Simulation summary

We ran DFT (r2SCAN) on Al8 Eu3 La1 (R3m, no. 160) and found that its La 5d PDOS at EF (states/eV/La atom) is 0.58, its La 4f PDOS at EF (states/eV/La atom) is 0.059, its Eu 5d PDOS at EF (states/eV/Eu atom) is 0.50, its Eu 4f PDOS at EF (states/eV/Eu atom) is 0.52 and its Al 3p PDOS at EF (states/eV/Al atom) is 0.24. We ran r2SCAN+rVV10 on Ta2MoSe6 (C2/m) and found that its Ta 5d PDOS at EF (states/eV/Ta atom) is 0.35, its Mo 4d PDOS at EF (states/eV/Mo atom) is 0.68 and its Se 4p PDOS at EF (states/eV/Se atom) is 0.19. We ran DFT (r2SCAN) on Ag1 Sc2 Sn1 (P4/mmm, no. 123) and found that its Sc 3d PDOS at EF (states/eV/Sc atom) is 1.00, its Ag 4d PDOS at EF (states/eV/Ag atom) is 0.068, its Sn 5s PDOS at EF (states/eV/Sn atom) is 0.007 and its Sn 5p PDOS at EF (states/eV/Sn atom) is 0.22. We ran DFT (r2SCAN) on Co2 In7 La3 (Cmmm, no. 65) and found that its La 5d PDOS at EF (states/eV/La atom) is 0.50, its La 4f PDOS at EF (states/eV/La atom) is 0.059, its Co 3d PDOS at EF (states/eV/Co atom) is 0.76, its In 5s PDOS at EF (states/eV/In atom) is 0.022 and its In 5p PDOS at EF (states/eV/In atom) is 0.26. We ran DFT (r2SCAN) on Cu1 Pd1 Rh1 Ti1 (F-43m, no. 216) and found that its Ti 3d PDOS at EF (states/eV/Ti atom) is 0.74, its Rh 4d PDOS at EF (states/eV/Rh atom) is 0.26, its Pd 4d PDOS at EF (states/eV/Pd atom) is 0.12 and its Cu 3d PDOS at EF (states/eV/Cu atom) is 0.057. We ran DFT (r2SCAN) on P3 V2 W1 (Pmc21, no. 26) and found that its V 3d PDOS at EF (states/eV/V atom) is 0.81, its W 5d PDOS at EF (states/eV/W atom) is 0.52 and its P 3p PDOS at EF (states/eV/P atom) is 0.094. We ran DFT (r2SCAN) on Mg4 N8 Ta3 Zr1 (R-3m, no. 166) and found that its Zr 4d PDOS at EF (states/eV/Zr atom) is 0.38, its Ta 5d PDOS at EF (states/eV/Ta atom) is 0.68 and its N 2p PDOS at EF (states/eV/N atom) is 0.12. We ran DFT (r2SCAN) on Pd2 Y1 Zn10 (Fmmm, no. 69) and found that its Y 4d PDOS at EF (states/eV/Y atom) is 1.40, its Pd 4d PDOS at EF (states/eV/Pd atom) is 0.27 and its Zn 3d PDOS at EF (states/eV/Zn atom) is 0.010. We ran DFT (r2SCAN) on SrAgAuGa2 (Imm2) and found that its Sr 4d PDOS at EF (states/eV/Sr atom) is 0.37, its Ag 4d PDOS at EF (states/eV/Ag atom) is 0.067, its Au 5d PDOS at EF (states/eV/Au atom) is 0.075, its Ga 4s PDOS at EF (states/eV/Ga atom) is 0.048 and its Ga 4p PDOS at EF (states/eV/Ga atom) is 0.41. When Sc4IrCu2Ga (R-3m) is calculated with DFT (r2SCAN), the Sc 3d PDOS at EF (states/eV/Sc atom) is 0.67, the Ir 5d PDOS at EF (states/eV/Ir atom) is 0.12, the Cu 3d PDOS at EF (states/eV/Cu atom) is 0.12, the Ga 4s PDOS at EF (states/eV/Ga atom) is 0.011 and the Ga 4p PDOS at EF (states/eV/Ga atom) is 0.30. When Al2 Mo1 Ti8 (C2/m, no. 12) is calculated with DFT (r2SCAN), the Ti 3d PDOS at EF (states/eV/Ti atom) is 0.66, the Mo 4d PDOS at EF (states/eV/Mo atom) is 0.24 and the Al 3p PDOS at EF (states/eV/Al atom) is 0.33. When Fe6 Sb1 Sc12 (Im-3, no. 204) is calculated with DFT (r2SCAN), the Sc 3d PDOS at EF (states/eV/Sc atom) is 0.85, the Fe 3d PDOS at EF (states/eV/Fe atom) is 0.75, the Sb 5s PDOS at EF (states/eV/Sb atom) is 0.009 and the Sb 5p PDOS at EF (states/eV/Sb atom) is 0.10.